[HSE06 hybrid DFT] α-quartz SiO2 [P3221], F on O's site next to Hf on Si's site, in its lowest form at each charge (remark: not checked against measurements): defect level E(+1/-1) − E_v, hydrostatic strain with ΔV/V₀ = -1.5% = 5.157 eV, defect level E(+1/-1) − E_v, hydrostatic strain with ΔV/V₀ = +1.5% = 5.083 eV, Fermi level above E_V at which the stable charge state changes between +1 and -1, with -2% biaxial strain in the (001) plane = 5.219 eV, Fermi level above E_V at which the stable charge state changes between +1 and -1, with +2% biaxial strain in the (001) plane = 5.003 eV, defect level E(+1/-1) − E_v in the most stable orientation, uniaxially stressed along [100] to -1% strain = 5.145 eV, defect level E(+1/-1) − E_v in the most stable orientation, uniaxially stressed along [100] to +1% strain = 5.086 eV
[RPBE//rev-vdW-DF2] reaction Co(tmeda)Cl2* → Co(CH3N(CH2)CH2CH2N(CH3)CH3)Cl2* + H* on Co/Si-terminated CoSi(100) precovered with 6.4 Cl per nm², 1.56 nm² cell, tmeda: tetramethylethylenediamine (remark: the barrier may be too low, as DFT didn't follow the whole path; any barrier to entering the layer is left out): apparent activation barrier, referenced to the gas-phase reactant = 2.69 eV